Simulation summary

formula	system	theory	remark	result
aqueous OH⁻ etching of the Si–Si bond in SiF₃-SiH₂PH₂, a cluster model of P-doped Si	3 further explicit waters, etchant at 1 mol/L, associative path	ωB97M-V/C-PCM//B3LYP-D4	this method missed its lab check	Gibbs energy of the first intermediate relative to the separated reactants (adduct, 25 °C) -72.7 kJ/mol; Gibbs energy of the second transition state relative to the separated reactants (Si-Si breaks, 25 °C) -9.1 kJ/mol; Gibbs energy of the second intermediate relative to the separated reactants (with the bond broken and a new group on the center, 25 °C) -23.9 kJ/mol; Gibbs energy of the product complex relative to the separated reactants (25 °C) -185.9 kJ/mol
a single Fe adatom on bare tetragonal W2N(001), of the β-Mo2N type	-	r2SCAN+rVV10	this method missed its lab check on metal adatoms; the adatom is only metastable, as it can enter the surface; the adatom is metastable, as it's lower once it enters or rearranges the surface; the slab's magnetism may be an artefact; the surface is metastable, as it has a lower form	adsorption energy from the free atom (negative if bound) -4.295 eV
AlN(10-10) with each topmost Al capped by one OH and each topmost N by one H	etch step *Al + *NH2 + HCl(g) → *Al-Cl + NH3(g) (HCl turning NH2 into NH3; once the site has reacted with 1 HCl), 0.93 nm² cell	r2SCAN+rVV10	the path doesn't form the gaseous product; the surface is metastable, as it has a lower form; charges from the smooth valence density	Bader charge of the reacting N atom at the transition state -1.76 e; Bader charge of the reacting Cl atom at the transition state -0.63 e; Bader charge of the reacting H atom at the transition state 0.45 e
insertion channel of the gas-phase SiHCl + WO₂Cl₂ reaction leading to WO₂(SiHCl₂)Cl	-	ωB97X-D3(BJ)	-	reaction entropy at 298 K and 1 bar -161.9 J/(mol K); zero-point contribution to the reaction enthalpy 9.9 kJ/mol
a-SiO₂ surface with an areal OH density of 4.1 × 10¹⁴ cm⁻²	reaction O-H* + O-B(NMe2)2* → (O)2B(NMe2)* + HNMe2 (later ligand exchange; following O-H* + B(NMe2)3 → O-B(NMe2)2* + HNMe2; the grafted B is bonded to one O of the surface), 1.45 nm² cell	HSE06-D3(BJ)//r2SCAN+rVV10	not checked against measurements; one patch of a glass that a learned potential made	reaction energy (to the separated products) 0.26 eV; reaction energy (to the separated products, at the best site found) 0.19 eV; reaction energy (to the adsorbed products, before desorption) -0.24 eV; desorption energy of the gaseous product 0.50 eV
adsorbate-free Ru(0001)	surface Ru atom (bonded to 9 Ru, and to Cl of the adsorbate; level with the adsorbate-free surface's top heavy atom; one of 5 alike) beside the adsorbed product of the step SiCl4 → SiCl3* + Cl*, coverage 0.99 per nm²	PBEsol ΔSCF on r2SCAN+rVV10 geometries	its lab check passed, but had no case like this; the product may have lower forms	core-level Ru 3d5/2 binding energy (from the Fermi level, calibrated to one measured line) 279.77 eV; core-level Ru 3d5/2 binding-energy shift (relative to the substrate's own line) -0.22 eV
nitrogen transfer from HCN* to the Sc/Si-terminated ScSi(010) surface (c < a < b axis convention) to give CH* and N*	-	rev-vdW-DF2	-	C-N distance in the transition state (breaking bond) 2.06 Å; magnitude of the transition state's imaginary frequency (rigid slab) 485 cm-1; net Bader charge on the adsorbate in the transition state -2.72 e; zero-point correction to the forward barrier -0.08 eV
polar orthorhombic (Pca21) Hf0.5Zr0.5O2 with Y on 6.25% of the cation sites and Ta on 6.25% of the cation sites	clamped to the polar phase's (001) plane at +2% biaxial strain, in its own lowest orientation, one quasi-random Hf14Zr14Y2Ta2O64 cell	PBEsol	not checked against measurements	shortest edge of the pseudocubic cell 4.983 Å; middle edge of the pseudocubic cell 5.145 Å; longest edge of the pseudocubic cell 5.352 Å
one Cr atom on free-standing monolayer 1H-MoS₂ with one S vacancy in the top face, under 4% biaxial tensile strain	where it lands from below	r2SCAN+rVV10	-	Bader charge of Cr 0.96 e; Hirshfeld moment of Cr 4.23 μB; net spin moment 4 μB; shortest Cr-S distance 2.39 Å; shortest Cr-Mo distance 2.79 Å
rutile tin(IV) oxide	Mn-on-Sn substitution (Mn_Sn), charge 0, spin 3/2, about D2h symmetry, nucleus: Sn with 6 O at 2.06 to 2.09 Å, 3.69 Å from the atom with the most spin, mean of 4 alike	HSE06	the isotropic part lacks core polarization	isotropic ¹¹⁹Sn hyperfine coupling a -23.2 MHz; axial ¹¹⁹Sn hyperfine coupling b (A∥ = a + 2b) -0.78 MHz
clean Ge(100)-p(2×2) with buckled dimers	Si atom (in SiH3; bonded to 3 H, and to Ge of the surface) of reacted SiH3Cl (split into SiH3 (on Ge) and Cl (on Ge)), coverage 0.78 per nm²	PBEsol ΔSCF on r2SCAN+rVV10 geometries	not checked against measurements; other products may be lower	core-level Si 2p3/2 binding-energy shift (relative to Si bonded to 3 H and Cl in gaseous SiH3Cl) -3.16 eV
GaN:Y (P63mc, [Y] = 2.7×10²¹ cm⁻³, 6.25% of Ga sites)	periodic array of neutral dopants, at the undoped r2SCAN lattice, no spin-orbit coupling	TASK on r2SCAN geometries	the same calculation in HSE06 missed its lab check	calculated change in the band gap on doping (between the host-like band edges) 0.158 eV